Formula	Symmetry	Functional	Remark	Energy of mixing ΔE_mix (reference states: SnSe2 and SnS2, both in space group I-42d) [meV/atom]
SnSeS	No. 24	HSE12s	doubtful: it includes the strain energy of another functional's geometry	2.557